First-principles data

With DD-PBE0 on HSE06 geometries, we obtain for an Ag$_{\mathrm{i}}$ center in monoclinic hafnium oxide (P2$_1$/c, No. 14) (charge +2, spin 1/2, about Ci symmetry, nucleus: Hf with 7 O at 2.04 to 2.22 Å, 2.99 Å from the atom with the most spin, mean of 2 alike) (remark: hardly checked against measurements for such a metal; the isotropic part lacks core polarization) an A$_{iso}$(¹⁷⁷Hf) of -5.78 MHz and a ¹⁷⁷Hf dipolar HFC A$_{dip}$ (A∥ = A$_{iso}$ + 2A_dip) of -0.26 MHz.